compound  symmetry  method  result
ZrPt5As  P4/mmm  DFT (r2SCAN)  stiffness matrix element C$_{11}$ 271 GPa; stiffness matrix element C$_{12}$ 190 GPa; stiffness matrix element C$_{13}$ 163 GPa; stiffness matrix element C$_{33}$ 256 GPa; stiffness matrix element C$_{44}$ 44.6 GPa; stiffness matrix element C$_{66}$ 90.4 GPa
Al$_3$Cu$_2$La  P6/mmm, hexagonal  DFT (r2SCAN)  stiffness matrix element C$_{11}$ 169 GPa; stiffness matrix element C$_{12}$ 56.2 GPa; stiffness matrix element C$_{13}$ 62.8 GPa; stiffness matrix element C$_{33}$ 187 GPa; stiffness matrix element C$_{44}$ 79.2 GPa
La3Ru2  R-3c  DFT (r2SCAN)  stiffness matrix element C$_{11}$ 56.9 GPa; stiffness matrix element C$_{12}$ 38.1 GPa; stiffness matrix element C$_{13}$ 32.8 GPa; stiffness matrix element C$_{33}$ 55.9 GPa; stiffness matrix element C$_{44}$ 20.1 GPa; stiffness matrix element C$_{14}$ -1.0 GPa
Mn$_3$RhS$_6$  R$\bar{3}$, rhombohedral  DFT (r2SCAN)  stiffness matrix element C$_{15}$ -8.3 GPa
Br$_3$FrTi  C2/m, monoclinic  r2SCAN+U+rVV10  stiffness matrix element C$_{46}$ 0.0 GPa
pyrophanite (MnO$_3$Ti)  -  r2SCAN+U  stiffness matrix element C$_{15}$ 7.2 GPa
Pr5Ru2O12  C2/m  DFT (r2SCAN)  stiffness matrix element C$_{11}$ 273 GPa; stiffness matrix element C$_{12}$ 99.2 GPa; stiffness matrix element C$_{13}$ 112 GPa; stiffness matrix element C$_{22}$ 246 GPa; stiffness matrix element C$_{23}$ 101 GPa; stiffness matrix element C$_{33}$ 226 GPa
Cu$_2$Pd$_8$Sn  C2/m, monoclinic  DFT (r2SCAN)  stiffness matrix element C$_{44}$ 71.5 GPa; stiffness matrix element C$_{55}$ 30.8 GPa; stiffness matrix element C$_{66}$ 70.6 GPa; stiffness matrix element C$_{15}$ -23.4 GPa; stiffness matrix element C$_{25}$ 0.2 GPa; stiffness matrix element C$_{35}$ 18.4 GPa